formula & case & theory & remark & initial-state ΔBE(O 1s) vs. the O mean in the defect-free film [eV] & initial-state O 1s core-level binding energy shift relative to the same atom in the defect-free structure [eV] \\
\hline
low-density amorphous InGaZnO4 (4.75 g/cm³) & O atom (bonded to 1 Ga and 2 Zn; 3.40 Å from the defect) at an O vacancy holding one H (charge -1; as H on metal; the missing O was bonded to 1 In and 2 Ga; nearest metals Ga at 1.6 Å, Ga at 1.8 Å, In at 2.3 Å, Zn at 3.2 Å and Zn at 3.2 Å) & r²SCAN & not checked against measurements; a learned potential made the glass; metals trap two of the electrons, and in HSE06 such forms are almost never as stable as charge +1; without the cell's charged background, about 0.2 eV higher per unit of positive charge; with the core hole its sign may differ & 0.55 & -0.02 \\